First-principles data

Calculations on Co$_4$Nb$_4$Si$_7$ (I4/mmm) with DFT (r2SCAN) yield a ΔE$_f$ of -0.6 eV atom⁻¹.
With r2SCAN+rVV10, we obtain for the (010) face of Cl$_2$Li$_5$PSe$_4$ (Cm) an ionization potential of 5.7 eV.
Calculations on InSbTe$_2$ (R3m) with DFT (r2SCAN) yield a ΔE$_f$ of -0.2 eV atom⁻¹.
With hybrid DFT (HSE06), we obtain for Ag2S (Cmcm) a theoretical smallest direct gap of 1.87 eV, a theoretical E$_g$ (with SOC) of 1.86 eV and a density of 6.11 g cm⁻³. As measured, Ag2S (P21/c) has a band gap of 1.1 eV. As measured, Ag2S (monoclinic, P21/c) has a band gap of 1.0 eV. As measured, Ag2S (α, monoclinic, P21/c) has a density of 7.23 g/cm³.
With DFT (r2SCAN), we obtain for the (001) surface of SrMgSi (Pnma) a γ$_{surf}$ of 0.8 J m⁻².
With DFT (r2SCAN), we obtain for YAlGe (Cmcm) a 300 K resistivity of 8-nm-wide square nanowires calculated with the r²SCAN functional of 29.9 μΩ cm.
Calculations on Al$_9$BaFe$_2$ (P6/mmm) with DFT (r2SCAN) yield a density of 3.76 g cm⁻³, a signed distance to the hull of all other phases (positive above) of -11 meV atom⁻¹, a cohesion energy of 3.91 eV atom⁻¹ and a DOS at E$_F$ of 0.46 per eV per atom. Measurements on it find a density of 3.64 g/cm³ (single crystal, measured density).
With r2SCAN+rVV10, we obtain for OSnTi$_3$ (Cmcm) a ΔE$_f$ of -1.4 eV atom⁻¹.